Computed values

transition-state theory on ωB97M-V//r2SCAN+rVV10 run on amorphous SiO2 surface with an OH density of 4.1 nm⁻², trimethylgallium adsorbed on a full inhibitor layer of (dimethylamino)trimethylsilane (bound by SiMe3(NMe2) + H* → SiC3H9* + C2H7N; 2.8 per nm²), less one molecule per cell,, cell footprint 1.45 nm², gas pressure set to 10 Pa (remark: not checked against measurements; one patch of a glass that a learned potential made; the slab has a lower form; with estimated vibrations) finished: log10(θ) at adsorption-desorption equilibrium for the intact molecule, 250 °C, reactions ignored = -8.7
r2SCAN+rVV10 run on bare TiN(100), reaction [C5H7O2]* + Ru(cymene)(chd) → [C5H7O2]Ru(cymene)* + chd (Ru(cymene)(chd) = (1,3-cyclohexadiene)(p-cymene)ruthenium) at a full inhibitor layer of acetylacetone (enol) (bound by Hacac → C5H7O2* + ½ H2; 3.4 per nm²), less one molecule per cell,, 1.78 nm² cell (remark: not checked against measurements; a higher saddle may lie on the way; from a constrained structure, not a true saddle) finished: ΔE‡ relative to the separated reactants = 2.20 eV
optB88-vdW//r2SCAN+rVV10 run on pristine W(110), reaction [C6H5N]H* + Al(iBu)3 → [C6H5N]Al(iBu)2* + isobutane (Al(iBu)3 = triisobutylaluminium) at a full inhibitor layer of aniline (bound by aniline → C6H6N* + ½ H2; 2.7 per nm²), 1.48 nm² supercell (remark: not checked against measurements) finished: ΔE‡ relative to the separated reactants = -0.38 eV, activation barrier from the adsorbed state = 1.17 eV, adsorbed-product state energy with respect to the isolated reactants = -2.11 eV, ΔE_r for non-interacting reactants going to non-interacting products = -1.45 eV
transition-state theory on optB88-vdW//r2SCAN+rVV10 run on amorphous HfO2 surface with an OH density of 6.7 nm⁻², HfCl4 adsorbed on a full inhibitor layer of 1,3-dimethylimidazol-2-ylidene (bound by IMe + H* → C5H9N2*; 0.8 per nm²), cell footprint 1.19 nm², gas pressure set to 10 Pa (remark: not checked against measurements; one patch of a glass that a learned potential made; with estimated vibrations) finished: log10(θ) at adsorption-desorption equilibrium for the intact molecule, 250 °C, reactions ignored = 0.0
transition-state theory on r2SCAN+rVV10 run on pristine Cu(111), reaction Ru(PhEt)(Et-chd) → Ru(PhEt)* + Et-chd* (Ru(PhEt)(Et-chd) = (1-ethyl-1,4-cyclohexadiene)(ethylbenzene)ruthenium), cell footprint 1.48 nm², gas pressure set to 10 Pa (remark: this method missed its lab check on sticking probabilities; a by-product's leaving isn't counted; a higher saddle may lie on the way; its electronic state is in doubt; the path was followed in a higher electronic state; the product can fall back, so it assumes a further step that takes 1 s; the saddle covers only part of the step; the saddle may be that of another motion) finished: base-10 logarithm of the per-site net rate in s⁻¹ at 150 °C, assuming no competing reactions = 2.7, base-10 logarithm of the per-site net rate in s⁻¹ at 250 °C, assuming no competing reactions = 3.2, base-10 logarithm of the per-site net rate in s⁻¹ at 350 °C, assuming no competing reactions = 2.7, base-10 logarithm of the per-site net rate in s⁻¹ at 450 °C, assuming no competing reactions = 1.1
transition-state theory on optB88-vdW//r2SCAN+rVV10 run on pristine Ru(0001), reaction Ru(tmm)(CO)3 → Ru(tmm)(CO)2* + CO* (Ru(tmm)(CO)3 = tricarbonyl(trimethylenemethane)ruthenium) at a full inhibitor layer of phenol (bound by phenol → C6H5O* + ½ H2; 2.5 per nm²), cell footprint 1.57 nm², gas pressure set to 10 Pa (remark: not checked against measurements; from a constrained structure, not a true saddle; the inhibitors move aside, over an unknown barrier; the product can fall back, so it assumes a further step that takes 1 s; the top may be a constrained point on the way into the layer; with estimated vibrations) finished: base-10 logarithm of the per-site net rate in s⁻¹ at 150 °C, assuming no competing reactions = -12.3, base-10 logarithm of the per-site net rate in s⁻¹ at 250 °C, assuming no competing reactions = -12.7, base-10 logarithm of the per-site net rate in s⁻¹ at 350 °C, assuming no competing reactions = -12.9